With HSE06, we obtain for C$_{24}$H$_{34}$Cl$_{4}$N$_{2}$O$_{4}$Ti (P$\bar{1}$) a calculated energy gap of 2.77 eV.

Calculations on Ce$_{4}$PuS$_{10}$ (I4/m) with HSE06 yield a calculated energy gap of 1.55 eV.